Calculated properties

formula, symmetry, system, method, remark, E_surf [J m⁻²]
RhCo3Pt2, P-3m1, "(10-10)-oriented surface, 9.2 Å film", PET-OMat-S (machine-learned potential), -, 2.15
Mn4AlSnC2, P-6m2, "(11-20)-oriented surface, 7.3 Å film", SevenNet-0 (machine-learned potential), not the ground state, 1.56
CaYPd4Al2, P-6m2, "(11-20)-oriented surface, 6.5 Å film", GGA-PBEsol, -, 1.36
BaMg5Pt2, Immm, "(010) surface, 12.2 Å film", HSE06 hybrid DFT, doubtful: it includes the strain energy of another functional's geometry, 0.72
CaLaPd4Ga2, P-6m2, "(11-20) surface, 6.5 Å film", GGA-PBEsol, -, 1.17
La3Pt2NiIn3, P-62m, "(10-10)-oriented surface, 19.7 Å film", r²SCAN+rVV10, -, 1.39
Ti2Ni2GeSi, Pmc21, "(010)-oriented surface, 21.1 Å film", MACE-MPA-0 (machine-learned potential), -, 2.14
TaMo10, C2/m, "(110)-oriented surface, 4.1 Å film", r2SCAN meta-GGA, -, 3.17
La5In3, I4/mcm, "(101)-oriented surface, 11.0 Å film", HSE06 hybrid DFT, doubtful: it includes the strain energy of another functional's geometry, 0.84
PdIn4, P4/nbm, "(101) surface, 8.5 Å film", MACE-MPA-0 (machine-learned potential), -, 0.52
Ta3WRu2, P4/mmm, "(101)-oriented surface, 12.0 Å film", HISS, doubtful: it includes the strain energy of another functional's geometry, 3.57
Ag2CuIn4, C2/m, "(001)-oriented surface, 5.4 Å film", HSE06 hybrid DFT, doubtful: it includes the strain energy of another functional's geometry, 0.62
ScTaRuFe, F-43m, "(110)-oriented surface, 8.7 Å film", r²SCAN-L, doubtful: it includes the strain energy of another functional's geometry, 2.32
Ti6GeSi2, P-62m, "(10-10)-oriented surface, 5.9 Å film", SG4, doubtful: it includes the strain energy of another functional's geometry, 2.67
TiNb2Mo, Fm-3m, "(110)-oriented surface, 4.5 Å film", GGA-PBEsol, -, 2.35
B2 ScZn, Pm-3m, "(110)-oriented surface, 11.7 Å film", GGA-PBEsol, -, 1.45
V4WIr5, P4/mmm, "(110)-oriented surface, 5.8 Å film", r2SCAN meta-GGA, -, 3.35
Mn5Al, Cmmm, "(100)-oriented surface, 3.9 Å film", GGA-PBEsol, doubtful, 2.77
Y2Pt6P, R-3m, "(0001)-oriented surface, 17.0 Å film", N12, doubtful: it includes the strain energy of another functional's geometry, 1.02
Ba2Sc2Sb2P, I4/mmm, "(100) surface, 7.4 Å film", HSE06 hybrid DFT, doubtful: it includes the strain energy of another functional's geometry, 0.69
LaAgCu, C2/m, "(110)-oriented surface, 7.7 Å film", GGA-PBEsol, -, 1.28
RhPt5Pd4, P4/mmm, "(101) surface, 10.9 Å film", GGA-PBEsol, -, 2.19
Ca2AsI, R-3m, "(11-20)-oriented surface, 8.7 Å film", AM05, doubtful: it includes the strain energy of another functional's geometry, 0.68
LaPtAuAl5, Imm2, "(100) surface, 8.3 Å film", vdW-DF-cx, -, 1.49